Simulation summary

Compound	System	Theory	Q_Bader(adsorbate), net [e]	Adsorption-induced work function change [eV]
3-hexyne adsorbed on bare Mo(110)	coverage 0.89 per nm², intact	r2SCAN+rVV10	-1.14	-0.81